orthorhombic TlCl3 (thallic chloride) in Fddd by r²SCAN -> D_calc 4.33 g/cm3, signed distance to the hull of all other phases (positive above) -91 meV atom⁻¹, cohesive energy (E_coh) 2.37 eV/atom; vs measured: TlCl3 (C2/m): cohesive energy 2.23 eV per atom (heats of formation); TlCl3 (monoclinic, C2/m): density 4.7 g/cm³
cubic KSbTe2 in Fd-3m, (210) surface plane by r²SCAN -> surface energy per unit area 0.19 J m-2